Calculations on Ga migration by the vacancy mechanism in Ru2Al3 in I4/mmm (on Ru's site, paired with a vacancy of Ru) with PBEsol on r2SCAN geometries (remark: the same calculation in r2SCAN missed its lab check; an upper bound) yield an activation energy for diffusion with a frozen-in vacancy concentration of 2.90 eV.

With r2SCAN-D4//ωB97X-D3(BJ), we obtain for the product complex of the gas-phase abstraction TaH3Cp2 + F → TaH2Cp2 + HF (spin-1/2 state) (remark: not checked against measurements; strong spin-orbit coupling is left out) a ΔH_298 with respect to the isolated reactants of -338.1 kJ mol⁻¹.

Calculations on Mo(N(CH3)2)4 adsorbed on Mo(321) precovered with 16.2 B per nm² (1.67 nm² cell) with rev-vdW-DF2 (remark: this method missed its lab check on clean surfaces; includes a transfer of charge that depends on the cell, and is probably overstated) yield an adsorption energy (negative values indicate binding) of -1.57 eV.

With r2SCAN, we obtain for a Zn atom (bonded to 4 O; 2.87 Å from the defect) at an O vacancy with one H 3.9 Å away (charge -1; as H on metal; the missing O was bonded to 1 In and 3 Zn; the metals nearest to the vacant site are Zn at 1.5 Å, Zn at 1.7 Å, Zn at 1.8 Å, Zn at 2.6 Å and Zn at 2.9 Å) in a-InZnO (In:Zn = 1:3) (remark: such values missed their lab check; a learned potential made the glass; metals trap two of the electrons, and in HSE06 such forms are almost never as stable as charge +1) a zinc-67 quadrupolar coupling C_Q of -20.7 MHz and an EFG asymmetry parameter η of 0.88.

Calculations on a titanium–scandium defect pair (Ti_Zr–Sc_Zr) in monoclinic ZrO2 (charge 0, spin 1/2, about C1 symmetry, nucleus: Sc with 7 O at 2.12 to 2.34 Å, part of the defect, 2.19 Å from the atom with the most spin) with HSE06 (remark: a lower, rearranged state exists) yield a N↑ − N↓ in the atom's Voronoi cell of -0.007 electrons, a spin-up minus spin-down s occupation in the atom's PAW sphere of -0.001 electrons, a local p-channel spin population (PAW-sphere projection) of -0.002 electrons and an integrated d spin density inside the atomic PAW sphere of -0.008 electrons.

With r2SCAN, we obtain for a Ga atom (bonded to 4 O; 3.31 Å from the defect) at an O vacancy (charge +2; the missing O was bonded to 3 Zn; nearest metals Zn at 2.1 Å, Zn at 2.7 Å, Zn at 2.7 Å, Ga at 3.2 Å and Zn at 3.3 Å) in amorphous Ga-Zn oxide (Ga:Zn = 1:2) (remark: not checked against measurements; a learned potential made the glass; includes a lasting rearrangement of the glass; without the cell's charged background, about 0.2 eV higher per unit of positive charge; with the core hole its sign may differ) an initial-state gallium 1s core-electron binding energy minus its mean value in the film without defects of -0.10 eV and an initial-state contribution to the Ga 1s binding energy shift, referenced to the same atom with no defect present of -0.23 eV.

With LC-ωPBE-D3(BJ)/SMD//B3LYP-D4 with no outer waters, we obtain for the ligand substitution reaction [Cr(C3H4N2)(H2O)5]³⁺ + C3H4N2 → [Cr(C3H4N2)2(H2O)4]³⁺ + H2O in water (ligand, in any protonation state: pyrazole) (remark: the same calculation in ωB97M-V/SMD missed its lab check; the method's mean absolute error on like measurements is 10.4 log units) a base-10 logarithm of the binding constant K at 25 °C of 5.1.

With PBEsol ΔSCF on r2SCAN+rVV10 geometries, we obtain for a C atom (in C7H15N2, which has no bond to the surface; bonded to 3 H and C; one of 2 alike) of reacted N,N'-dimethyl-2,4-pentanediimine (enamine) (turned into C7H15N2 (with H from the slab, with no bond to the surface)) on (101) surface of α-cristobalite SiO2 with a single-silanol density of 4.9 nm⁻² (adsorbed at a surface density of 0.61 × 10¹⁴ per cm²) (remark: not checked against measurements; other products may be lower) a core-level C 1s binding-energy shift (relative to C bonded to 3 H and C in gaseous Hnacnac, a mean over 2 such atoms) of 0.62 eV.

Calculations on Cu(CH3NC(CH2)NCH3)* ⟶ Cu* + CH3NC(CH2)NCH3* over the mixed Al/Cu termination of θ-phase CuAl2(101) with r2SCAN+rVV10//rev-vdW-DF2 (remark: this method puts whole depositions too far uphill) yield an energy of reaction with all species adsorbed separately of 0.08 eV.

With r2SCAN, we obtain for an O atom (bonded to 2 Ga and 1 Zn; 3.30 Å from the defect) at an O vacancy holding one H (charge -1; as H on metal; the missing O was bonded to 1 Ga and 3 Zn; nearest metals Zn at 1.5 Å, Ga at 1.7 Å, Zn at 2.0 Å, Zn at 2.3 Å and Ga at 3.4 Å) in amorphous In-Ga-Zn oxide (In:Ga:Zn = 1:3:6) (remark: not checked against measurements; a learned potential made the glass; metals trap two of the electrons, and in HSE06 such forms are almost never as stable as charge +1; without the cell's charged background, about 0.2 eV higher per unit of positive charge; with the core hole its sign may differ) an initial-state oxygen 1s core-electron binding energy minus its mean value in the film without defects of 0.18 eV and an initial-state contribution to the O 1s binding energy shift, referenced to the same atom with no defect present of -0.23 eV.

With PBEsol ΔSCF on r2SCAN+rVV10 geometries, we obtain for an N atom (bonded to 2 C, and to Ga of the surface) of intact adsorbed pyridine on clean GaN(10-10) slab (adsorbed at a surface density of 1.01 × 10¹⁴ per cm²) (remark: not checked against measurements; less sure, as electrons probably drifted into a level that the hole pulls down) a N 1s BE shift from N bonded to 2 C in gaseous pyridine of 0.90 eV.

Calculations on the etch step *Hf + *OH + HCl(g) → *Hf-Cl + H2O(g) (HCl turning OH into H2O) on amorphous HfO2 (6.7 OH/nm²) (cell area 1.19 nm²) with ωB97M-V//r2SCAN+rVV10 (remark: not checked against measurements; a barrierless path may exist; a higher saddle may lie on the way; a lower path may exist; one patch of a glass that a learned potential made; the saddle covers only a later part of the step; the saddle covers only part of the step) yield a reverse barrier from the adsorbed products of 0.15 eV.